* Ti₇Al in Fm-3m: AM05 density of states within about 0.4 eV of the Fermi level 1.519 states/eV per atom
* Ni₃Au₃InSn₅ in P3m1, neutral Au vacancy (site 2 of 3), supercell of 36 atoms: r2SCAN meta-GGA density of states within about 0.4 eV of the Fermi level 0.447 states/eV per atom
* TaRuB in Pmma: DFT (PBEsol) density of states within about 0.4 eV of the Fermi level 0.507 states/eV per atom
* Rh₂CoAl₄ in P4/mmm, neutral interstitial Ar atom, supercell of 28 atoms: HSE06 hybrid DFT density of states within about 0.4 eV of the Fermi level 0.207 states/eV per atom
* Y2Pd2In in P4/mbm: optPBE-vdW density of states within about 0.4 eV of the Fermi level 0.601 states/eV per atom
* Ru₃PtAl₄ in Pmmm, Zn atom occupying an Al lattice site (next to 6 Al and 8 Ru), substituted fraction x = 1/16: DFT (PBEsol) density of states within about 0.4 eV of the Fermi level 0.571 states/eV per atom
* Sc₄InC₂S in P-6m2, Zn atom occupying an In lattice site, substituted fraction x = 1/4: MS-B86bl density of states within about 0.4 eV of the Fermi level 0.329 states/eV per atom
* Co4Ag5Cu3 in P3m1: r2SCAN meta-GGA density of states within about 0.4 eV of the Fermi level 0.555 states/eV per atom, spin polarisation near the Fermi level -52.30 %, largest spin moment on one atom 2.010 μB
* Sr3InO in Pmma, neutral Sr vacancy (9-fold site), 30-atom cell: SOGGA density of states within about 0.4 eV of the Fermi level 0.543 states/eV per atom
* Mg2Co3Ga in R-3m, neutral Co vacancy, 24-atom cell: HISS density of states within about 0.4 eV of the Fermi level 0.215 states/eV per atom, spin polarisation near the Fermi level 18.01 %, net spin moment of the cell 19.79 μB, largest spin moment on one atom 1.935 μB
* Ba₂Pd₄GaSb₃ in P-4m2, neutral Ba vacancy, supercell of 30 atoms: vdW-DF-cx density of states within about 0.4 eV of the Fermi level 0.542 states/eV per atom
* Hf₃Ti₂Sb₃ in P6₃/mcm, Nb atom occupying a Ti lattice site, Nb doping level: 25%: r2SCAN meta-GGA density of states within about 0.4 eV of the Fermi level 0.769 states/eV per atom
* Fe₅CoNi₄ in P4/mmm, Zn atom occupying a Fe lattice site (site 2 of 3), Zn doping level: 10%: r2SCAN meta-GGA density of states within about 0.4 eV of the Fermi level 0.630 states/eV per atom, spin polarisation near the Fermi level -56.61 %, net spin moment of the cell 34.31 μB, largest spin moment on one atom 2.984 μB
* In₉Ga₂Sn in Pmmm, neutral In vacancy (site 6 of 6), supercell of 24 atoms: SCAN+rVV10 density of states within about 0.4 eV of the Fermi level 0.437 states/eV per atom
* Sc₂Te in I4/mmm, W atom occupying a Sc lattice site (5-fold site), substituted fraction x = 1/20: DFT (PBEsol) density of states within about 0.4 eV of the Fermi level 0.938 states/eV per atom
* MgMoPt₆ in P4/mmm, Al atom occupying a Mg lattice site, substituted fraction x = 1/4: OFR2 density of states within about 0.4 eV of the Fermi level 0.705 states/eV per atom
* Ta4NbIr5 in P4/mmm, Sc substituting for Ta (site 2 of 2), 1 in 16: r2SCAN+SOC density of states within about 0.4 eV of the Fermi level 0.763 states/eV per atom
* Ga5As3Te3 in Pmm2, neutral Ga vacancy (next to 3 As and 1 Te), 66-atom cell: DFT-LDA density of states within about 0.4 eV of the Fermi level 0.116 states/eV per atom
* Ni₂CuAl₅ in R3m, neutral Al vacancy (site 2 of 5), supercell of 32 atoms: r2SCAN meta-GGA density of states within about 0.4 eV of the Fermi level 0.465 states/eV per atom
* Pd3Au2Mg in Cmmm: r2SCAN-L density of states within about 0.4 eV of the Fermi level 0.423 states/eV per atom
* tau-Co₂₀Al₃B₆, S atom occupying a B lattice site, substituted fraction x = 1/6: OFR2 density of states within about 0.4 eV of the Fermi level 0.926 states/eV per atom, spin polarisation near the Fermi level -39.24 %, net spin moment of the cell 16.97 μB, largest spin moment on one atom 1.223 μB
* Fe₂Co₃Al in P2/m: r2SCAN meta-GGA density of states within about 0.4 eV of the Fermi level 0.247 states/eV per atom, spin polarisation near the Fermi level 36.12 %, largest spin moment on one atom 2.977 μB
* Hf₂Nb₂TiC₅ in R3m, neutral Hf vacancy (site 2 of 2), supercell of 40 atoms: r2SCAN meta-GGA density of states within about 0.4 eV of the Fermi level 0.224 states/eV per atom
* ZrNbCoSi2 in I-4m2, Fe substituting for Co, 1 in 5: DFT (PBEsol) density of states within about 0.4 eV of the Fermi level 0.819 states/eV per atom, spin polarisation near the Fermi level 2.03 %, net spin moment of the cell 8.1 μB, largest spin moment on one atom 1.774 μB